Calculated properties

rev-vdW-DF2 predicts that the band of the Si-H stretch of SiH bonded to three Si (2 modes per cell) at the reacting site before the step SiH2Cl2(g) → SiHCl2* + H* (at two bonded surface atoms (bare Si and bare Si)) on otherwise H-covered Si(110) (1.3 nm² cell) has an intensity-weighted harmonic frequency ΣI_iω_i/ΣI_i of 2061 cm-1.
r2SCAN+rVV10 predicts that a loss peak (mostly the O-H stretch of hydrogen-bonded OH bonded to Mo and Si) in the infrared difference spectrum (after less before, reacting groups only, field normal to the surface, 20 cm-1 line width) of the step O-H* + O-MoCl4* → (O)2MoCl3* + HCl (earlier: MoCl5 binds at O-H and loses Cl as HCl) on amorphous SiO2 with a surface OH density of 4.1 nm⁻² (A_cell = 1.5 nm²) (remark: such values missed their lab check in r2SCAN+rVV10; one small patch, and a learned potential made the glass; the product may have lower forms) has a harmonic vibrational wavenumber ν̃ of 3277 cm-1.
r2SCAN+rVV10 gives the band of the symmetric Ge-H stretch of GeH3 bonded to Ge (one mode per cell) at the reacting site before the step GeH3* → GeH* + H2(g) (at two bonded surface atoms (Ge-GeH3 and Ge-H)) on H/Ge(110) (H-capped everywhere but the reacting site) (A_cell = 1.4 nm²) a harmonic vibrational wavenumber ν̃ of 2113 cm-1, a Morse-corrected vibrational frequency of 2035 cm-1 and a harmonic wavenumber with deuterium substituted for hydrogen of 1499 cm-1.
rev-vdW-DF2 predicts that the band of the O-H stretch of OH bonded to Ga and In (2 modes per cell) on amorphous InGaZnO4 with a surface OH density of 6.9 nm⁻² (A_cell = 1.2 nm²) (remark: such values missed their lab check in r2SCAN+rVV10; one small patch, and a learned potential made the glass) has an intensity-weighted harmonic frequency ΣI_iω_i/ΣI_i of 3655 cm-1.
rev-vdW-DF2 gives the band of the C-H stretch of CH3 bonded to N (the 2nd highest in wavenumber of 3 such; 3 modes per cell) at the reacting site after the step N-H* + SiMe2(NMe2)2 → N-SiMe(NMe2)2* + CH4 on β-phase Si3N4 (0001) surface with areal densities of 6.0 NH2/nm² and 6.0 NH/nm² (A_cell = 1.5 nm²) (remark: such values missed their lab check in r2SCAN+rVV10; the product may have lower forms) an intensity-weighted harmonic frequency ΣI_iω_i/ΣI_i of 2884 cm-1.
r2SCAN meta-GGA gives a vacancy of Zn next to interstitial H in wurtzite ZnO (space group P63mc) (charge -1, Cs symmetry, local vibrational mode: the 2nd highest of 5 found about its light atoms, a bend or wag of H across its bond to O) (remark: further local modes may be missing) an ω_harm of 877 cm-1, a harmonic vibrational frequency of the deuterated defect (H → D) of 654 cm-1 and a harmonic wavenumber after ¹⁶O → ¹⁸O isotopic substitution of one oxygen atom 0.98 Å from the defect's hydrogen of 874 cm-1.
RPBE at r2SCAN's lattice gives a N_{P} center in zinc-blende InP (charge 0, Td symmetry, local vibrational mode: the only one, 3-fold degenerate) a harmonic mode frequency ω (64-site supercell, Brillouin zone sampled at one point) of 431 cm-1.
ωB97X-D3(BJ) predicts that gaseous MgClI⁺ (doublet, cation of: chloroiodomagnesium) has a mode 1 harmonic frequency (4 modes sorted low to high) of 45 cm-1, a mode 2 harmonic frequency (4 modes sorted low to high) of 52 cm-1, a mode 3 harmonic frequency (4 modes sorted low to high) of 175 cm-1 and a mode 4 harmonic frequency (4 modes sorted low to high) of 584 cm-1.
RPBE at r2SCAN's lattice gives a nearest-neighbor N_{O}–N_{O} pair in cubic Cu2O (space group Pn-3m) (charge -1, D2d symmetry, local vibrational mode: the 3rd highest of 3, shared by the defect's N and N, 2-fold degenerate) (remark: its lab check passed, but had no case like this) an ω_harm of 711 cm-1.
r2SCAN meta-GGA predicts that a nearest-neighbor H_{i}–C_{i} pair in diamond (C) (charge +1, Cs symmetry, further mode above the host's phonon bands: the only one, largest on a C with 4 C as neighbours) has an ω_harm of 1385 cm-1.
r2SCAN+rVV10 predicts that a loss peak (mostly the scissor of NH2 bonded to Al) in the infrared difference spectrum (after less before, reacting groups only, field normal to the surface, 20 cm-1 line width) of the step N-H* + Hf(NMe2)4 → N-Hf(NMe2)3* + HNMe2 on saturated AlN(10-10) with one Al–NH2 bond per topmost Al and one N–H bond per topmost N (A_cell = 0.9 nm²) (remark: noisy force constants; the product may have lower forms) has a harmonic vibrational wavenumber ν̃ of 1558 cm-1.
RPBE at r2SCAN's lattice predicts that Cl on C's site next to interstitial H in 4H-SiC (space group P63mc) (4H polytype, charge 0, Cs symmetry, local vibrational mode: the 2nd highest of 3, a bend or wag of H across its bond to Si) has an ω_harm of 1395 cm-1.
r2SCAN meta-GGA gives a nearest-neighbor Sn_{Ga}–Li_{Ga} pair in α-GaN (charge 0, C1 symmetry, local vibrational mode: the 5th highest of 5, in a phonon gap) (remark: its lab check passed, but had no case like this) an ω_harm of 367 cm-1 and a harmonic mode frequency ω (defect Li as ⁶Li instead of ⁷Li) of 387 cm-1.
ωB97X-D3(BJ) predicts that gaseous CrS2⁻ (quartet, anion of: chromium disulfide) has a mode 1 harmonic frequency (3 modes sorted low to high) of 13 cm-1, a mode 2 harmonic frequency (3 modes sorted low to high) of 420 cm-1 and a mode 3 harmonic frequency (3 modes sorted low to high) of 591 cm-1.
r2SCAN meta-GGA predicts that a nearest-neighbor H_{i}–O_{As} pair in zinc-blende AlAs (charge 0, Cs symmetry, local vibrational mode: the highest of 10 found about its light atoms, mainly a stretch of Al-H) (remark: further local modes may be missing; rough, as the stretch pulls hard on its neighbours) has an ω_harm of 1618 cm-1, a harmonic mode frequency ω (64-site supercell, Brillouin zone sampled at one point) of 1627 cm-1 and a harmonic vibrational frequency of the deuterated defect (H → D) of 1155 cm-1.
ωB97X-D3(BJ) predicts that gaseous AlHFCl (name: chlorofluorohydridoaluminium) has a mode 1 harmonic frequency (6 modes sorted low to high) of 212 cm-1, a mode 2 harmonic frequency (6 modes sorted low to high) of 479 cm-1, a mode 3 harmonic frequency (6 modes sorted low to high) of 537 cm-1, a mode 4 harmonic frequency (6 modes sorted low to high) of 666 cm-1, a mode 5 harmonic frequency (6 modes sorted low to high) of 862 cm-1 and a mode 6 harmonic frequency (6 modes sorted low to high) of 2047 cm-1.